According to PBEsol ΔSCF on r2SCAN geometries, a Zr atom (bonded to 6 O at 2.07 to 2.31 Å and 1 F at 2.16 Å; bonded to the added F; 2.8 Å into the orthorhombic Hf0.5Zr0.5O2 from the electrode's outer plane that the polarization points towards) at interstitial F (1.1 Å outside the electrode's outer plane that the polarization points towards) in a stack of Hf₀.₅Zr₀.₅O₂ (orthorhombic) between TiN(111) contacts (remark: atoms' shifts narrowly missed their lab check; one small model of the interface; the stack's own moments are left out; without the defect, a final state screened by an electron from the metal, up to 1 eV under the poorly screened one; a final state screened by an electron from the metal, up to 1 eV under the poorly screened one) has a Zr 3d core-level shift relative to the same atom in the defect-free structure of 0.43 eV, an initial-state contribution to the Zr 3d core-level shift relative to the same atom without the defect of 0.45 eV and a final-state contribution to the Zr 3d core-level shift relative to the same atom without the defect of -0.02 eV.
According to rev-vdW-DF2, the band of the C-N stretch of NH bonded to C and Si (mixed with the rock of CH3 bonded to C; Si-N stretch of NH bonded to C and Si; one mode per cell) at the reacting site before the step O-SiH2(NHtBu)* + H2O → O-SiH2(OH)* + tBuNH2 (earlier: SiH2(NHtBu)2 binds at O-H and loses NHtBu as tBuNH2) on amorphous InGaZnO4 with 6.9 OH per nm² (1.2 nm² cell) (remark: one small patch, and a learned potential made the glass) has a ⟨d⟩ of the stretching bonds of 1.488 Å.
According to rev-vdW-DF2, Ni_Ti in C49-TiSi₂(021) (Si termination, site depth 1.0 Å) (axes a < c < b) (remark: this method missed its lab check on pure metals; the real surface would probably be partly covered by its own adatoms) has an energy of substituting an atom from ferromagnetic solid nickel for titanium, with the removed atom going to solid titanium of 1.27 eV and a segregation energy E_seg with respect to the same type of site at a depth of 4.5 Å (negative if this site is favoured) of -1.20 eV.
According to PBEsol, the close-packed steps, alternately of type A and type B, between (0001) terraces of cobalt (P6₃/mmc) (unreconstructed, one layer high, from the vicinal (0 1 -1 10) surface with terraces 10.6 Å wide, with two sorts of step in turn, for the Co atom with 10 neighbours within 2.92 Å) has a displacement u_⊥ from the bulk lattice site (normal to the vicinal plane, positive outwards) of 0.06 Å, a mean signed deviation of bond lengths from their bulk values of 0.1 %, a centroid of the occupied d-projected DOS with respect to E_F of -2.09 eV and an on-site magnetic moment m of 1.68 μ_B.
At the HSE06 level, a pair made of an oxygen interstitial and hafnium-site titanium in monoclinic hafnium oxide (charge +1, spin 1/2, about C1 symmetry, nucleus: O with 2 Hf at 2.05 to 2.07 Å and 1 Ti at 2.08 Å, 3.19 Å from the atom with the most spin) shows a ¹⁷O isotropic hyperfine coupling constant of -3.83 MHz, an anisotropic part b of the ¹⁷O hyperfine interaction (A∥ = a_iso + 2b) of -2.52 MHz, an integrated spin magnetization in the atom's Voronoi volume of 0.014 electrons, a s-projected spin magnetization within the atom's PAW sphere of 0.001 electrons and a p-projected spin magnetization within the atom's PAW sphere of 0.012 electrons.
According to PBEsol ΔSCF on r2SCAN geometries, B on Ga's site next to Sc on Ga's site in wurtzite GaN (P63mc) (charge 0, atom: Sc with 4 N at 2.05 to 2.10 Å, part of the defect) (remark: such values missed their lab check, which had only other elements) has a Sc 2p binding energy minus that of scandium substituting for gallium in charge state 0 of 0.10 eV.
At the HSE06 level, a pair made of silicon-site carbon and silicon-site aluminum in α-quartz silica (net spin 2 μB at charge +1 and 1 μB at charge 0) (remark: such energies were too low in their lab check) shows a classical (Franck-Condon) emission energy for radiative electron capture at charge +1 of 6.02 eV and a vertical photoionization energy for hole emission from charge state +1 of 1.81 eV.
At the r2SCAN level, antimony solute at the Σ9 (114)[11̄0] coincidence-site-lattice symmetric tilt boundary in bcc molybdenum (substituting for Mo 2.1 Å from the boundary plane, one solute atom per 0.84 nm²) (remark: this method missed its lab check) shows an E_seg relative to a substitutional site in bulk Mo (negative if bound) of -0.67 eV.
At the PBEsol ΔSCF on r2SCAN geometries level, an Al atom (bonded to 4 O at 1.78 to 1.90 Å and 1 N at 1.95 Å; 2.4 Å into the amorphous Al2O3 from the electrode's outer plane) in a stack of non-crystalline Al₂O₃ confined between the (001) faces of two TaN electrodes (remark: atoms' shifts narrowly missed their lab check; one small model of the interface; the stack has a lower, rebuilt form; the oxide's binding energies are probably too high) shows an Al 2p CEBE (zero at E_F, scale calibrated to one measured line) of 75.79 eV.
At the HISS + one-dimensional multiphonon theory with HSE06 coupling level, C on Si's site next to C on Si's site in beta-Si3N4 (P63/m) (net spin 0 μB at charge -2 and 1 μB at charge -3, in a metastable form at charge -2) (remark: it has rearranged away from the named sites; one charge is never the lowest (negative U); the carrier changes its orbital on the way; one vibration describes it poorly; from an extrapolated curve; the repulsion is overstated; such values missed their lab check badly, and real capture can be far faster) shows a direct NMP electron capture cross section, 300 K, charge state -2 of 5.4e-22 cm².
At the ωB97M-V/SMD//B3LYP-D4 level, the aqueous oxidation of the Si-Sn bond of SiF3-SnH3 (a cluster model of SiGeSn) by HO2⁻ (3 further explicit waters, etchant at 1 mol/L, multistep oxidation) (remark: this method missed its lab check) shows a continuum solvation contribution to the Gibbs energy of activation at 25 °C of -32.4 kJ/mol, a contribution of the zero-point energy change to the free energy of activation at 25 °C of -6.3 kJ/mol, a thermal enthalpy contribution to the Gibbs free energy of activation at 25 °C of 1.2 kJ/mol and an entropic contribution (−TΔS‡) to the Gibbs free energy of activation at 25 °C of 0.5 kJ/mol.
At the RPBE level, H diffusion along the (11-24)[1-100] symmetric tilt grain boundary in hcp Ru (remark: the same calculation in r2SCAN missed its lab check) shows a ΔE_sub of H relative to the most stable H state there of 1.27 eV and an energy difference between interstitial H and the most stable state of H there of 0.00 eV.
At the TASK on r2SCAN+rVV10 geometries level, HfS2 (P-3m1) with P on 2.08% of the S sites (6.2×10²⁰ cm⁻³) (bulk layered crystal, periodic array of neutral dopants, at the undoped r2SCAN+rVV10 lattice, no spin-orbit coupling) (remark: not checked against measurements; one dopant per cell can't show mixed charge states) shows a number of free charge carriers in the host bands per impurity atom of 0.00.
According to optB86b-vdW on r2SCAN geometries, vacancy-mediated cadmium diffusion in titanium (P6₃/mmc) (on Ti's site, paired with a vacancy of Ti) (remark: the same calculation in r2SCAN missed its lab check on differences between solutes; a structure wasn't relaxed in its final electronic state) has an intrinsic diffusion activation energy (equilibrium vacancies) of 2.62 eV and an activation energy for diffusion with a frozen-in vacancy concentration of 0.44 eV.
At the TASK on r2SCAN geometries level, α-Ga₂O₃ (R-3c) doped with Hf on 6.25% of the Ga sites (2.6×10²¹ cm⁻³) (periodic array of neutral dopants, at the undoped r2SCAN lattice, no spin-orbit coupling) (remark: the same calculation in HSE06 missed its lab check) shows a computed band gap change of the undoped host at the same electron concentration in a jellium background of -0.072 eV, a conductivity effective mass of the undoped host with an equal electron concentration in jellium of 0.537 m_e and a Drude plasma frequency of the pristine host with the same electron concentration and a uniform compensating background of 2.58 eV.
According to PBE0-D3(BJ)//ωB97X-D3(BJ), the gas-phase ligand exchange between Mo(N(CH₃)₂)4 and Si₂H₆ yielding Mo(N(CH₃)₂)3(SiH₃) and SiH₃N(CH₃)₂ (remark: not checked against measurements) has an enthalpy of the singlet transition state relative to the separated reactants at 298 K of 64.2 kJ/mol.
At the binary-encounter-Bethe (BEB) theory on G0W0 levels//ωB97X-D3(BJ) level, gaseous InH2(NHtBu) (name: (tert-butylamido)dihydridoindium) (remark: not checked against measurements) shows an electron-impact total ionization cross section (TICS) at 10 eV of 0.260 Å², an electron-impact total ionization cross section (TICS) at 12 eV of 0.927 Å², an electron-impact total ionization cross section (TICS) at 15 eV of 3.04 Å², an electron-impact total ionization cross section (TICS) at 20 eV of 7.46 Å², an electron-impact total ionization cross section (TICS) at 30 eV of 13.6 Å² and an electron-impact total ionization cross section (TICS) at 50 eV of 18.7 Å².
At the PBEsol on r2SCAN geometries level, dissolved Ga in NbAl3 (I4/mmm) (rich limits set by the pure elements or spontaneous vacancies, ignoring other compounds) (remark: the same calculation in r2SCAN missed its lab check) shows an equilibrium activation energy for diffusion by the Al vacancy mechanism, relative to its most stable site (Nb-rich limit) of 2.67 eV and an activation energy for Al-vacancy-mediated diffusion at equilibrium under Al-rich conditions, referenced to the most stable site of 3.24 eV.
At the ωB97M-V/C-PCM//B3LYP-D4 level, the aqueous cleavage of the Sn-O bond of Sn(OH)3-OSn(OH)3 (a cluster model of SnO2) by OH⁻ (4 further explicit waters, etchant at 1 mol/L, hydrolysis) (remark: this method missed its lab check; includes the metal's uptake of water; the metal may hold too few waters; forms with a further bridge, which can be much lower, were left out) shows a ΔG_RC relative to isolated reactants (T = 25 °C) of -177.9 kJ/mol, a relative Gibbs free energy of the Sn–O cleavage TS at 25 °C (separated reactants = 0) of -128.2 kJ/mol and a ΔG_PC relative to isolated reactants (T = 25 °C) of -149.9 kJ/mol.
According to RPBE//r2SCAN+rVV10, the reaction OH* + EtOH → OEt* + H2O (surface group's replacement) on hydroxylated β-Ga₂O₃(010) with 5.8 terminal and 5.8 bridging OH/nm² (1.37 nm² cell) (remark: not checked against measurements; the barrier may be largely the molecule's release from another site) has a transition-state energy relative to the adsorbed state of 0.59 eV, an E_TS − E(separated reactants) of 0.58 eV, an E_a,rev (from adsorbed products) of 0.59 eV and an overall energy barrier including desorption (largest rise from any state to a later one) of 0.59 eV.
According to DD-PBE0 on HSE06 geometries, a pair made of oxygen-site nitrogen and zirconium-site lanthanum in monoclinic zirconia (P2₁/c) (charge +1, spin 1/2, on the O site with 3 Zr at a mean 2.09 Å, about C1 symmetry, nucleus: Zr with 7 O at 2.04 to 2.31 Å, 3.15 Å from the atom with the most spin) (remark: the isotropic part is numerically unsure by about 3 MHz; the isotropic part lacks core polarization) has an a_iso(⁹¹Zr) of -15.7 MHz.
According to r2SCAN-D4//ωB97X-D3(BJ), the gas-phase reaction Ti(CH₃O)₂F₂ + CH₃OH → Ti(CH₃O)₃F + HF (remark: the same calculation in ωB97M-V missed its lab check on transition metals' reaction enthalpies) has an enthalpy change of the reaction at 298 K of 39.6 kJ/mol.
At the HSE06 level, missing O atom with S added, near the boundary of amorphous La₂O₃ on amorphous SiO₂ (0.5 Å into the amorphous La2O3 from interface 1) (remark: one site in one model; a metastable level; includes a wider rearrangement of the stack; its depth differs with its charge; this method missed its lab check) shows a (-1/-2) charge transition level above the VBM of amorphous La₂O₃ of 2.94 eV.
At the rev-vdW-DF2 level, the splitting of surface-bound N(CH₃)₂ into adsorbed CH₃NCH₂ and one hydrogen adatom on the aluminum-terminated (110) face of Al₃Ti precovered with 11.4 carbon atoms per square nanometer (1.4 nm² cell) (remark: the barrier may be too high, as the path starts above the reactants' lowest state; the surface itself rearranges; may include a further rebuilding of the surface) shows a d_TS(C-H), breaking bond of 1.83 Å, a ν‡ (magnitude of the imaginary frequency, fixed slab) of 241 cm^-1 and a ZPE correction to the forward barrier of -0.15 eV.